According to r2SCAN, with a whole hole, B<sub>4</sub>C (Cm, no. 8) (element: B, hole: whole) has a position of the first maximum in the first derivative of the full-core-hole B K-edge XAS spectrum of 190.2 eV, a B K-edge first-peak energy with a full core hole of 190.8 eV, an absorption cross-section at the first B K-edge peak with a full core hole of 3.782 Mb and a position of the most intense feature in the boron K-edge spectrum calculated with a full 1s hole of 190.8 eV.